Simulation summary

Compound; Space group; Case; observed; Theory; Remark; Result
ilmenite CoMnO3; -; -; saturation magnetisation 0.161 T (ilmenite, 298 K); DFT (r2SCAN); -; "site magnetic moment (max.) 2.47 μ_B; net magnetization 0.00 T; ferromagnetic stabilization energy relative to the lowest competing magnetic order -110 meV per magnetic atom"
Gd3AlO6; P-1; (-111) surface; -; DFT (r2SCAN); -; surface energy 0.88 J/m2
cubic MgMo2O4; Fd-3m; temperature: 300, mass of: Mg, mass: 200.0; -; Boltzmann equation in r²SCAN+U, with Mg's mass set to 200; without scattering by spins; "κ_lat,b(300 K) from r²SCAN+U BTE calculations with the mass of one atomic species changed 19.87 W/(m·K); κL along c at room temperature (r2SCAN+U BTE, modified mass for one element) 19.87 W/(m·K)"
cubic Ti4Zn2O(100) surface; Fd-3m; -; -; DFT (r2SCAN); -; surface energy 1.86 J/m2